Computed values

crystal  system  functional  remark  reaction energy (from the separated reactants to the separated products) [eV]
amorphous HfO2 with 6.7 OH/nm²  reaction C3H7O* + H2O → iPrOH + OH* at a full inhibitor layer of isopropanol (bound by iPrOH + OH* → C3H7O* + H2O; 5.0 per nm²), 1.19 nm² supercell  ωB97M-V//r²SCAN+rVV10  r2SCAN+rVV10 missed its lab check on layers' densities and losses; one patch of a glass that a learned potential made; other bonds change too; the product isn't quite the equation's  0.22
α-cristobalite SiO2(101) surface with 4.9 Cl atoms per nm²  reaction Mo(PhEt)2 → Mo(PhEt)* + PhEt (Mo(PhEt)2 = bis(ethylbenzene)molybdenum), 1.63 nm² supercell  ωB97M-V//r²SCAN+rVV10  not checked against measurements  2.19